Calculated properties

With r2SCAN ΔSCF on r2SCAN+rVV10 geometries, we obtain for a surface Zr atom (bonded to 6 O, and to N of the adsorbate; 1.3 Å below the adsorbate-free surface's top heavy atom) beside intact adsorbed pyridine on pristine (-111) facet of m-ZrO2 (areal coverage of 0.75 per square nanometer) (remark: its lab check passed, but had no case like this; its calibration, in a metal, may not carry over; less sure for a transition metal in a compound) a Zr 3d5/2 BE (vs. E_vac of the adsorbate-free surface, one-point calibration to experiment) of 186.72 eV.
Calculations on an ordered alloy with aluminum at a site fraction x = 1/4 on the gallium sublattice of GaN (No. 186) (WZ, Ga3AlN4 cell, P3m1, net charge 0, full Al (0001) planes, pure shear on the (10-10)[-12-10] slip system, other σij relaxed) with RPBE yield a true shear stress τ at γ = 1.4% of 1.50 GPa, a true shear stress τ at γ = 3.5% of 3.72 GPa, a true shear stress τ at γ = 7% of 7.27 GPa, a true shear stress τ at γ = 10.5% of 10.5 GPa, a true shear stress τ at γ = 14% of 13.4 GPa and a true shear stress τ at γ = 17.5% of 15.7 GPa.
With DFT-PBEsol, we obtain for interstitial C in ZrSiO4 (I41/amd) (in the lowest form on its migration path) (remark: a rival form or path lies close; not checked against measurements) a ΔV_rel (q = +4, EF = EV) of 9.5 Å³ and a relaxation volume in charge state +4 with the Fermi level at the conduction band minimum of 26.0 Å³.
Calculations on gaseous CH3CHNC(CH3)NC(CH2)CH3 (partial pressure 10 Pa in 100 Pa of N2) with unimolecular rate theory on r2SCAN-D4//PBE0-D3(BJ) (remark: the same calculation in ωB97M-V missed its lab check on main-group rates; faster routes may be missing) yield a log10 of an upper bound on the total one-step unimolecular decomposition rate in s⁻¹ at 100 °C of -20.6, a log10 of an upper bound on the total one-step unimolecular decomposition rate in s⁻¹ at 200 °C of -12.1, a log10 of an upper bound on the total one-step unimolecular decomposition rate in s⁻¹ at 300 °C of -6.6, a log10 of an upper bound on the total one-step unimolecular decomposition rate in s⁻¹ at 400 °C of -2.7 and a lower bound on decomposition temperature T_dec, defined by a total one-step unimolecular rate of 0.01 s⁻¹ of 425 °C.